First-principles data

Formula & Case & Method & Remark & Result \\
\hline
H-covered Si(110) & reaction SiH3(g) + H* → SiH4(g) (abstraction by a radical) at a surface Si atom, 1.25 nm² surface cell & RPBE//r2SCAN+rVV10 & not checked against measurements; the surface has already gained unpaired spins & adsorption energy before reaction (negative if bound) 0.05 eV \\
otherwise H-passivated Si(001)-2×1 surface & reaction SiH4(g) → SiH3* + H* (dissociative adsorption; SiH3 goes to the Ge atom and H to the Si atom) at the two atoms of one dimer (bare Si and bare Ge), 2.36 nm² surface cell & HSE06-D3(BJ)//r2SCAN+rVV10 & not checked against measurements & adsorption energy before reaction (negative if bound) -0.45 eV; E(product) − E(separated reactants) -2.22 eV \\
uncovered Pd(111) surface & reaction MoO2Cl2 → MoO2Cl* + Cl* (dissociative adsorption), 1.05 nm² surface cell & rev-vdW-DF2//r2SCAN+rVV10 & not checked against measurements; its electronic state is in doubt & adsorption energy before reaction (negative if bound) -1.22 eV; E(product) − E(separated reactants) -1.63 eV; reaction energy ΔE, separated reactants → product, at the most favorable site found -1.76 eV \\
bare rutile TiO2(110) & reaction HfCl4 → HfCl3* + Cl* (dissociative adsorption), 1.15 nm² surface cell & HSE06-D3(BJ)//r2SCAN+rVV10 & not checked against measurements; sensitive to the slab's thickness & adsorption energy before reaction (negative if bound) -2.52 eV; E(product) − E(separated reactants) -2.18 eV; reaction energy ΔE, separated reactants → product, at the most favorable site found -3.48 eV \\
α-cristobalite SiO2(101) with 4.9 single Si-OH groups per nm² & reaction O-H* + B(OEt)3 → O-B(OEt)2* + EtOH (first ligand exchange), 1.63 nm² surface cell & RPBE//r2SCAN+rVV10 & not checked against measurements & adsorption energy before reaction (negative if bound) 0.12 eV; reaction energy from separated reactants to separated products -0.01 eV; energy of the separated products relative to the separated reactants, at the best site found 0.15 eV; product-complex energy relative to the separated reactants (products adsorbed, not yet desorbed) 0.60 eV; E_des of the gaseous product -0.60 eV \\
otherwise H-saturated 4H-SiC(000-1) & reaction AlCl3(g) → AlCl2* + Cl* (dissociative adsorption) at two neighbouring top atoms (bare C and bare C), 0.98 nm² surface cell & HSE06-D3(BJ)//r2SCAN+rVV10 & not checked against measurements & adsorption energy before reaction (negative if bound) -3.58 eV \\
hydroxylated monoclinic ZrO2(-111) with 4.5 bridging OH/nm² & reaction O-H* + TiCl4 → O-TiCl3* + HCl (first ligand exchange), 1.33 nm² surface cell & ωB97M-V//r2SCAN+rVV10 & not checked against measurements & adsorption energy before reaction (negative if bound) -3.03 eV; reaction energy from separated reactants to separated products -2.17 eV; product-complex energy relative to the separated reactants (products adsorbed, not yet desorbed) -2.56 eV; E_des of the gaseous product 0.39 eV \\
β-Si3N4(0001) terminated with 6.0 NH2 and 6.0 NH groups per nm² & reaction N-H* + Si2H6 → N-SiH3* + SiH4 (first ligand exchange), 1.50 nm² surface cell & rev-vdW-DF2//r2SCAN+rVV10 & not checked against measurements & adsorption energy before reaction (negative if bound) -0.26 eV; reaction energy from separated reactants to separated products -0.66 eV; product-complex energy relative to the separated reactants (products adsorbed, not yet desorbed) -0.83 eV; E_des of the gaseous product 0.16 eV \\
bare GaAs (001) slab with a c(4×4)β surface reconstruction & reaction HCl(g) → Cl* + H* (dissociative adsorption) at the two atoms of one dimer (bare As and bare As), at the center dimer of a dimer block, 1.28 nm² supercell & HSE06-D3(BJ)//r2SCAN+rVV10 & not checked against measurements & adsorption energy before reaction (negative if bound) -0.24 eV; E(product) − E(separated reactants) 0.53 eV \\
hydroxylated monoclinic HfO2(001), with 7.6 bridging OH per nm² & etch step *Hf + *OH + HCl(g) → *Hf-Cl + H2O(g) (HCl turning OH into H2O), 1.06 nm² surface cell & HSE06-D3(BJ)//r2SCAN+rVV10 & not checked against measurements & adsorption energy before reaction (negative if bound) -0.40 eV; reaction energy from the separated reactants to the separated products -0.06 eV \\
F-terminated α-Al2O3(0001) (15.3 F/nm²) & ligand transfer F* + HCl → Cl* + HF, which hands Cl to a top Al atom (originally bonded to 3 O and 3 F), 1.37 nm² surface cell & rev-vdW-DF2//r2SCAN+rVV10 & not checked against measurements & adsorption energy before reaction (negative if bound) -0.12 eV; reaction energy from the separated reactants to the separated products 1.10 eV; final-state energy before desorption, relative to the separated reactants 1.00 eV; desorption energy (E_des) of the gas-phase product 0.10 eV \\
Cl-covered Ge(110) & reaction GeH4(g) + Cl* → H* + GeH3Cl(g) (exchange with a surface group; the two bonds swap partners) at a surface Ge atom, 1.36 nm² cell & RPBE//r2SCAN+rVV10 & not checked against measurements; includes the strain of a crowded layer & adsorption energy before reaction (negative if bound) 0.06 eV; reaction energy from separated reactants to separated products -0.73 eV; product-complex energy relative to the separated reactants (products adsorbed, not yet desorbed) 1.64 eV \\
clean Si0.75Ge0.25(001)-2×1 & reaction BH3(g) → BH2* + H* (dissociative adsorption) at the two atoms of one dimer (bare Si and bare Si), 2.41 nm² cell & rev-vdW-DF2//r2SCAN+rVV10 & not checked against measurements; one random arrangement of the alloy & adsorption energy before reaction (negative if bound) -1.94 eV; E(product) − E(separated reactants) -1.88 eV \\
OH-terminated amorphous InGaZnO4 (6.9 OH/nm²) & reaction O-H* + WF6 → O-WF5* + HF (first ligand exchange), 1.16 nm² surface cell & RPBE//r2SCAN+rVV10 & not checked against measurements; one patch of a glass that a learned potential made; other bonds change too & adsorption energy before reaction (negative if bound) -0.05 eV; reaction energy from separated reactants to separated products -0.25 eV; product-complex energy relative to the separated reactants (products adsorbed, not yet desorbed) -0.63 eV; E_des of the gaseous product 0.38 eV \\
(100)-oriented β-ZrF4 surface & ligand transfer F* + Hhfac → hfac* + HF, which hands hfac to a top Zr atom (originally bonded to 6 F), 1.54 nm² surface cell & r2SCAN+rVV10 & not checked against measurements & adsorption energy before reaction (negative if bound) -1.44 eV; reaction energy from the separated reactants to the separated products -0.63 eV; final-state energy before desorption, relative to the separated reactants -1.22 eV; desorption energy (E_des) of the gas-phase product 0.59 eV \\
fluorinated rutile SnO2 (110) facet with 9.3 × 10¹⁴ F atoms/cm² & ligand transfer F* + AlCl(CH3)2 → CH3* + AlFCl(CH3), which hands CH3 to a top Sn atom (originally bonded to 5 O and 1 F), 1.29 nm² surface cell & rev-vdW-DF2//r2SCAN+rVV10 & not checked against measurements; its electronic state is in doubt; sensitive to the slab's thickness & adsorption energy before reaction (negative if bound) -1.74 eV \\